Computed values

rhombohedral CaIn2GeO6 (R3), R3 ordering, 60% unlike pairs
functional: AM05
remark: doubtful: it includes the strain energy of another functional's geometry
energy relative to the R-3 ordering with 40% unlike pairs: 45.08 meV/atom